According to r2SCAN, La5RhZn4 (P4/mmm, tetragonal) has a real part of the dielectric function at 633 nm of -1.1 and a dielectric loss factor ε″ at 633 nm wavelength of 19.

According to r2SCAN+rVV10, KMgPu2Cl8 (P2/m) has a Mg–Cl nearest-neighbor distance of 2.48 Å, a Pu–Cl nearest-neighbor distance of 2.77 Å and a K–Cl nearest-neighbor distance of 2.96 Å.

According to r2SCAN+rVV10 shifted to the HSE06 gap, WO2IBr (Cc, monoclinic) has a calculated E_onset − Eg of 0.44 eV, a direct-transition absorption onset at α = 10 × 10⁴ cm⁻¹ of 1.56 eV, an absorption coefficient at 589 nm from direct transitions of 42 per μm and an ideal PCE at 0.5 μm absorber thickness (direct transitions only) of 20.9 %.

According to r2SCAN, Sr2PdO4 (Pbam, orthorhombic) has a second-order elastic constant C44 of 49.5 GPa, a second-order elastic constant C55 of 55.3 GPa and a second-order elastic constant C66 of 51.0 GPa.

According to r2SCAN+rVV10 shifted to the HSE06 gap, C14H38N8NiO12 (P-1, triclinic) has a static index of refraction (electronic only) of 1.65, a high-frequency dielectric constant of 2.72, a refractive index n (λ = 589 nm) of 1.68, a long-wavelength Δn of 0.216, an optical anisotropy Δn (589 nm) of 0.248 and an Abbe number Vd of 28.

According to r2SCAN, InClF2 (P42/mnm) has an E_form of -2.33 eV atom⁻¹.

At the r2SCAN+rVV10 shifted to the HSE06 gap level, carbon (C) (Immm, orthorhombic) shows a calculated E_onset − Eg of 0.33 eV, a direct-transition absorption onset at α = 10 × 10⁴ cm⁻¹ of 2.72 eV, an absorption coefficient at 589 nm from direct transitions of 2.0 per μm and an ideal PCE at 0.5 μm absorber thickness (direct transitions only) of 22.1 %.

According to r2SCAN, Nb6RhPd (Pm-3) has an interband contribution to ε2 at 0.5 eV of 130, an interband contribution to ε2 at 0.75 eV of 83, an interband contribution to ε2 at 1 eV of 69, an interband contribution to ε2 at 1.25 eV of 58, an interband contribution to ε2 at 1.5 eV of 52 and an interband contribution to ε2 at 2 eV of 36.